Calculated properties

VHfH3 in No. 129 by DFT (r2SCAN) => highest vibration at Γ, without the longitudinal shift 1370 cm⁻¹, lowest optical vibration 97 cm⁻¹, frequency of H in step with its own copies 1239 cm⁻¹
CoH in No. 225 by DFT (r2SCAN) => highest vibration at Γ, without the longitudinal shift 878 cm⁻¹, lowest optical vibration 878 cm⁻¹, frequency of H in step with its own copies 871 cm⁻¹
V2SrH6 in No. 191 by DFT (r2SCAN) => highest vibration at Γ, without the longitudinal shift 1506 cm⁻¹, lowest optical vibration 135 cm⁻¹, frequency of H in step with its own copies 1188 cm⁻¹
Re2AgKO8 in No. 82 by r²SCAN+rVV10 => highest vibration at Γ, without the longitudinal shift 990 cm⁻¹, strongest Raman line between 700 and 1400 cm⁻¹ 971 cm⁻¹, scattering efficiency of the strongest Raman line between 700 and 1400 cm⁻¹ 537.5 10⁻⁹ per cm and steradian, scattering efficiency of all the Raman lines between 700 and 1400 cm⁻¹, longitudinal ones aside 941.7 10⁻⁹ per cm and steradian, share of the strongest Raman line between 700 and 1400 cm⁻¹ in the spectrum's area 28 %
CaHI in No. 129 by r²SCAN+rVV10 => highest vibration at Γ, without the longitudinal shift 981 cm⁻¹, frequency of the strongest Raman line 75 cm⁻¹, scattering efficiency of the strongest Raman line above 50 cm⁻¹ 368.6 10⁻⁹ per cm and steradian, scattering efficiency of all the Raman lines above 50 cm⁻¹, longitudinal ones aside 476.8 10⁻⁹ per cm and steradian, share of the strongest Raman line in the area of all above 50 cm⁻¹, longitudinal ones aside 77 %
BaN3Cl in No. 119 by DFT (r2SCAN) => highest vibration at Γ, without the longitudinal shift 2160 cm⁻¹, strongest Raman line between 120 and 400 cm⁻¹ 260 cm⁻¹, scattering efficiency of the strongest Raman line between 120 and 400 cm⁻¹ 219.1 10⁻⁹ per cm and steradian, scattering efficiency of all the Raman lines between 120 and 400 cm⁻¹, longitudinal ones aside 239.9 10⁻⁹ per cm and steradian, share of the strongest Raman line between 120 and 400 cm⁻¹ in the spectrum's area 37 %
RbCsC2 in No. 62 by DFT (r2SCAN) => highest vibration at Γ, without the longitudinal shift 1864 cm⁻¹, scattering efficiency of the strongest Raman line between 120 and 400 cm⁻¹ 139.2 10⁻⁹ per cm and steradian, scattering efficiency of all the Raman lines between 120 and 400 cm⁻¹, longitudinal ones aside 365.6 10⁻⁹ per cm and steradian, share of the strongest Raman line between 120 and 400 cm⁻¹ in the spectrum's area 22 %
Pb2Mg4CaGe in No. 38 by DFT (r2SCAN) => highest vibration at Γ, without the longitudinal shift 270 cm⁻¹, lowest optical vibration 34 cm⁻¹, frequency of Ca in step with its own copies 110 cm⁻¹
RuTc2P4 in No. 12 by DFT (r2SCAN) => highest vibration at Γ, without the longitudinal shift 456 cm⁻¹, lowest optical vibration 171 cm⁻¹, root-mean-square frequency of the vibrations 287 cm⁻¹
NaSbN2 in I-42d by DFT (r2SCAN) => highest vibration at Γ, without the longitudinal shift 783 cm⁻¹, frequency of the strongest Raman line 470 cm⁻¹, scattering efficiency of the strongest Raman line above 50 cm⁻¹ 1582.9 10⁻⁹ per cm and steradian, scattering efficiency of all the Raman lines above 50 cm⁻¹, longitudinal ones aside 1947.8 10⁻⁹ per cm and steradian, share of the strongest Raman line in the area of all above 50 cm⁻¹, longitudinal ones aside 81 %
CsPS2F2 in Amm2 by r²SCAN+rVV10 => highest vibration at Γ, without the longitudinal shift 828 cm⁻¹, strongest Raman line between 120 and 400 cm⁻¹ 233 cm⁻¹, scattering efficiency of the strongest Raman line between 120 and 400 cm⁻¹ 83.0 10⁻⁹ per cm and steradian, scattering efficiency of all the Raman lines between 120 and 400 cm⁻¹, longitudinal ones aside 178.0 10⁻⁹ per cm and steradian, share of the strongest Raman line between 120 and 400 cm⁻¹ in the spectrum's area 13 %
BiTaO4 in C2/c by DFT (r2SCAN) => highest vibration at Γ, without the longitudinal shift 764 cm⁻¹, strongest Raman line between 700 and 1400 cm⁻¹ 748 cm⁻¹, scattering efficiency of the strongest Raman line between 700 and 1400 cm⁻¹ 266.0 10⁻⁹ per cm and steradian, scattering efficiency of all the Raman lines between 700 and 1400 cm⁻¹, longitudinal ones aside 266.0 10⁻⁹ per cm and steradian, share of the strongest Raman line between 700 and 1400 cm⁻¹ in the spectrum's area 13 %
KIn(SeO3)2 in P-3 by DFT (r2SCAN) => highest vibration at Γ, without the longitudinal shift 877 cm⁻¹, strongest Raman line between 120 and 400 cm⁻¹ 254 cm⁻¹, scattering efficiency of the strongest Raman line between 120 and 400 cm⁻¹ 160.6 10⁻⁹ per cm and steradian, scattering efficiency of all the Raman lines between 120 and 400 cm⁻¹, longitudinal ones aside 245.5 10⁻⁹ per cm and steradian, share of the strongest Raman line between 120 and 400 cm⁻¹ in the spectrum's area 30 %
SnPb5Y2 in No. 47 by DFT (r2SCAN) => highest vibration at Γ, without the longitudinal shift 133 cm⁻¹, lowest optical vibration 35 cm⁻¹, frequency of Y in step with its own copies 98 cm⁻¹
KSnF3 in R3c by r²SCAN+rVV10 => highest vibration at Γ, without the longitudinal shift 463 cm⁻¹, strongest Raman line between 120 and 400 cm⁻¹ 345 cm⁻¹, scattering efficiency of the strongest Raman line between 120 and 400 cm⁻¹ 52.9 10⁻⁹ per cm and steradian, scattering efficiency of all the Raman lines between 120 and 400 cm⁻¹, longitudinal ones aside 115.9 10⁻⁹ per cm and steradian, share of the strongest Raman line between 120 and 400 cm⁻¹ in the spectrum's area 22 %
Rb2LiNiH6 in P-3m1 by DFT (r2SCAN) => highest vibration at Γ, without the longitudinal shift 1541 cm⁻¹, lowest optical vibration 64 cm⁻¹